Calculations on Ga2PbGeS6 (P1, #1) with r2SCAN+rVV10 yield a V/N of 23.3 A^3/atom.

With r2SCAN+rVV10, we obtain for Al3Ga2Ba3 (P63/mmc, #194) a V/N of 27.7 A^3/atom.